Calculated properties

Crystal & System & Functional & Remark & Total electron-impact ionization cross section at 10 eV [Å²] & Total electron-impact ionization cross section at 12 eV [Å²] & Total electron-impact ionization cross section at 15 eV [Å²] & Total electron-impact ionization cross section at 20 eV [Å²] & Total electron-impact ionization cross section at 30 eV [Å²] & Total electron-impact ionization cross section at 50 eV [Å²] \\
\hline
gaseous SeH & name: selenium monohydride & binary-encounter-Bethe (BEB) theory on G0W0 levels//ωB97X-D3(BJ) & not checked against measurements & 0.0471 & 0.511 & 1.37 & 2.64 & 4.09 & 4.91 \\